compound & system & method & remark & shortest bond length from Ni to the ligand's ring N [Å] & longest bond length from Ni to the ligand's ring N [Å] & bond length R(Ni–OH) [Å] & shortest Ni–OH2 bond length [Å] & longest Ni–OH2 bond length [Å] \\
\hline
[Ni(CH$_2$N$_5$)$_2$(OH)(H$_2$O)$_3$]⁻ in aqueous solution & octahedral, triplet, ligand bound by 2 ring N; ligand, in any protonation state: 5-aminotetrazolate & B3LYP-D4/C-PCM with no outer waters & a species may have a lower form & 2.051 & 2.058 & 2.052 & 2.149 & 2.249 \\